Simulation summary

Mg2SnSiN4 [I-4], -4.5% biaxial strain in the (001) plane / DSH / theoretical E_g (direct): 4.457 eV
C14H6Mn2O6 [P-1], pressure: 6 GPa / HLE17 / theoretical E_g (direct): 2.765 eV
Sr2HfPtO6 [Fm-3m], pressure: 10 GPa / DD-RSH-CAM / theoretical E_g (direct): 5.154 eV / median photon energy of the optical transitions: 10.91 eV
NaYSSe [R3m] / DFT-HSE06 / theoretical E_g (direct): 3.783 eV